Task: estimate the r²SCAN+rVV10 result for AgCuHgSnSe₄ (I4̄, #82).
Answer: energy relative to competing phases 8 meV per atom and cohesion energy 3.09 eV per atom

Q: What does DFT (r2SCAN) give for CaPt₃As (P4/nmm, #129) (remark: with spin-orbit coupling)?
A: The energy relative to competing phases is 34 meV per atom.